First-principles data

gas-phase reaction Ir(dmp)3 → Ir(dmp)2 + dmp, dmp: 3-dimethylaminopropyl; ωB97M-V//PBE0-D3(BJ) (remark: not checked against measurements); BDE at 298 K 290.9 kJ mol⁻¹; G(products) − G(reactants) at 298 K and 1 bar 214 kJ mol⁻¹; G(products) − G(reactants) at 500 K and 1 bar 163 kJ mol⁻¹; G(products) − G(reactants) at 700 K and 1 bar 112 kJ mol⁻¹
gas-phase reaction Ge(NMe2)2(OiPr)2 → Ge(NMe2)(OiPr)2 + NMe2; ωB97M-V//PBE0-D3(BJ) (remark: not checked against measurements); BDE at 298 K 313.6 kJ mol⁻¹; G(products) − G(reactants) at 298 K and 1 bar 251 kJ mol⁻¹; G(products) − G(reactants) at 500 K and 1 bar 207 kJ mol⁻¹; G(products) − G(reactants) at 700 K and 1 bar 164 kJ mol⁻¹
the gas-phase reaction Zr(NMe2)4 → Zr(NMe2)3 + NMe2; ωB97M(2)//PBE0-D3(BJ) (remark: not checked against measurements); BDE at 298 K 370.3 kJ mol⁻¹
gas-phase reaction Ir(thd)(cod) → Ir(cod) + thd, cod: 1,5-cyclooctadiene, thd: 2,2,6,6-tetramethyl-3,5-heptanedionato; ωB97M(2)//PBE0-D3(BJ) (remark: not checked against measurements); BDE at 298 K 529.1 kJ mol⁻¹
gas-phase reaction Sc(NEtMe)3 → Sc(NEtMe)2 + NEtMe; r2SCAN-D4//PBE0-D3(BJ) (remark: not checked against measurements); BDE at 298 K 340.2 kJ mol⁻¹
gas-phase reaction Ru(CO)4(OH2) → Ru(CO)4 + H2O; r2SCAN-D4//PBE0-D3(BJ) (remark: this method missed its lab check); BDE at 298 K 42.2 kJ mol⁻¹
gas-phase reaction MnCp(CO)2(PH3) → MnCp(CO)2 + PH3; ωB97M-V//PBE0-D3(BJ) (remark: this method missed its lab check; unsure, as CCSD(T) disagrees; a ground state's spin is unsure); BDE at 298 K 135.3 kJ mol⁻¹; G(products) − G(reactants) at 298 K and 1 bar 83 kJ mol⁻¹; G(products) − G(reactants) at 500 K and 1 bar 47 kJ mol⁻¹; G(products) − G(reactants) at 700 K and 1 bar 12 kJ mol⁻¹
gas-phase reaction ZrCpH3 → ZrCpH2 + H; CCSD(T)//PBE0-D3(BJ) (remark: not checked against measurements); BDE at 298 K 309.9 kJ mol⁻¹
gas-phase reaction AuMe(SMe2) → AuMe + Me2S; ωB97M-V//PBE0-D3(BJ) (remark: this method missed its lab check); BDE at 298 K 132.0 kJ mol⁻¹; G(products) − G(reactants) at 298 K and 1 bar 90 kJ mol⁻¹; G(products) − G(reactants) at 500 K and 1 bar 61 kJ mol⁻¹; G(products) − G(reactants) at 700 K and 1 bar 32 kJ mol⁻¹
gas-phase reaction InCl2(Me-amd) → InCl2 + Me-amd, Me-amd: N,N'-dimethylacetamidinato; PBE0-D3(BJ) (remark: not checked against measurements); BDE at 298 K 323.8 kJ mol⁻¹; entropy of reaction at 298 K and 1 bar 179 J/(mol K)
the gas-phase reaction TaCl4(NHMe) → TaCl4 + NHMe; PBE0-D3(BJ) (remark: not checked against measurements); BDE at 298 K 319.2 kJ mol⁻¹; entropy of reaction at 298 K and 1 bar 172 J/(mol K)
gas-phase reaction BMe(OH)2 → B(OH)2 + Me; CCSD(T)//PBE0-D3(BJ) (remark: not checked against measurements); BDE at 298 K 437.2 kJ mol⁻¹
gas-phase reaction SbBr2 → SbBr + Br; CCSD(T)//PBE0-D3(BJ); BDE at 298 K 252.2 kJ mol⁻¹
gas-phase reaction InH2(NCO) → InH2 + NCO; ωB97M(2)//PBE0-D3(BJ) (remark: not checked against measurements); BDE at 298 K 401.9 kJ mol⁻¹
gas-phase reaction SnCl3(NHiPr) → SnCl3 + NHiPr; PBE0-D3(BJ) (remark: not checked against measurements); BDE at 298 K 264.3 kJ mol⁻¹; entropy of reaction at 298 K and 1 bar 194 J/(mol K)
gas-phase reaction SnH2(OH2) → SnH2 + H2O; CCSD(T)//PBE0-D3(BJ) (remark: not checked against measurements); BDE at 298 K 45.0 kJ mol⁻¹
the gas-phase reaction Zr(NMe2)3(OH) → Zr(NMe2)3 + OH; CCSD(T)//PBE0-D3(BJ) (remark: not checked against measurements); BDE at 298 K 528.6 kJ mol⁻¹
gas-phase reaction InH2(SMe) → InH2 + SMe; PBE0-D3(BJ) (remark: not checked against measurements); BDE at 298 K 297.5 kJ mol⁻¹; entropy of reaction at 298 K and 1 bar 146 J/(mol K)
gas-phase reaction La(guan)3 → La(guan)2 + guan, guan: N,N'-diisopropyl-2-dimethylamidoguanidinato; r2SCAN-D4//PBE0-D3(BJ) (remark: not checked against measurements; the functionals disagree widely); BDE at 298 K 441.3 kJ mol⁻¹
gas-phase reaction SbMe2(NEt2) → SbMe2 + NEt2; CCSD(T)//PBE0-D3(BJ) (remark: not checked against measurements); BDE at 298 K 221.7 kJ mol⁻¹
gas-phase reaction SbI3 → SbI2 + I; ωB97M-V//PBE0-D3(BJ); BDE at 298 K 183.3 kJ mol⁻¹; G(products) − G(reactants) at 298 K and 1 bar 142 kJ mol⁻¹; G(products) − G(reactants) at 500 K and 1 bar 112 kJ mol⁻¹; G(products) − G(reactants) at 700 K and 1 bar 83 kJ mol⁻¹
the gas-phase reaction GaMe2Cl → GaMeCl + Me; PBE0-D3(BJ) (remark: not checked against measurements); BDE at 298 K 304.2 kJ mol⁻¹; entropy of reaction at 298 K and 1 bar 157 J/(mol K)
gas-phase reaction TeI → Te + I; ωB97M(2)//PBE0-D3(BJ) (remark: spin-orbit coupling is treated only roughly); BDE at 298 K 178.0 kJ mol⁻¹
the gas-phase reaction Ti(NMe2)4 → Ti(NMe2)3 + NMe2; PBE0-D3(BJ) (remark: not checked against measurements); BDE at 298 K 316.2 kJ mol⁻¹; entropy of reaction at 298 K and 1 bar 190 J/(mol K)
the gas-phase reaction Zn(allyl)Cl → ZnCl + allyl; PBE0-D3(BJ) (remark: not checked against measurements); BDE at 298 K 228.1 kJ mol⁻¹; entropy of reaction at 298 K and 1 bar 146 J/(mol K)
the gas-phase reaction Li(dmae) → Li + dmae, dmae: 2-dimethylaminoethoxo; r2SCAN-D4//PBE0-D3(BJ) (remark: not checked against measurements); BDE at 298 K 369.3 kJ mol⁻¹
gas-phase reaction SbPh3 → SbPh2 + Ph; ωB97M-V//PBE0-D3(BJ) (remark: not checked against measurements); BDE at 298 K 289.8 kJ mol⁻¹; G(products) − G(reactants) at 298 K and 1 bar 231 kJ mol⁻¹; G(products) − G(reactants) at 500 K and 1 bar 188 kJ mol⁻¹; G(products) − G(reactants) at 700 K and 1 bar 146 kJ mol⁻¹
gas-phase reaction PCl2(hmds) → PCl2 + hmds, hmds: bis(trimethylsilyl)amido; ωB97M(2)//PBE0-D3(BJ) (remark: not checked against measurements); BDE at 298 K 367.9 kJ mol⁻¹
gas-phase reaction InMe2(NMe2) → InMe(NMe2) + Me; PBE0-D3(BJ) (remark: not checked against measurements); BDE at 298 K 259.6 kJ mol⁻¹; entropy of reaction at 298 K and 1 bar 158 J/(mol K)
the gas-phase reaction MgCp(nPr) → MgCp + nPr; r2SCAN-D4//PBE0-D3(BJ) (remark: not checked against measurements); BDE at 298 K 218.0 kJ mol⁻¹
gas-phase reaction Sr(iPr-amd)2 → Sr(iPr-amd) + iPr-amd, iPr-amd: N,N'-diisopropylacetamidinato; ωB97M(2)//PBE0-D3(BJ) (remark: not checked against measurements); BDE at 298 K 399.3 kJ mol⁻¹
gas-phase reaction TaCl4(NEt2) → TaCl4 + NEt2; r2SCAN-D4//PBE0-D3(BJ) (remark: not checked against measurements); BDE at 298 K 295.4 kJ mol⁻¹